* monoclinic BiSbS₃ in P2₁/m, two-dimensional structure, 3 layers: PBE+D3(BJ) conduction band minimum below the vacuum level 5.2 eV
* monoclinic ZnCd₂STe₂(010) surface in Cm, 4.4 Å film: GGA-PBE surface energy γ 0.2 J/m²